First-principles data

We ran DFT-PBE on NbSe2Cl2 (P-1) and found that its ρ is 3.84 g/cc, its energy relative to competing phases is 12 meV/atom and its atomization energy per atom is 3.99 eV/atom.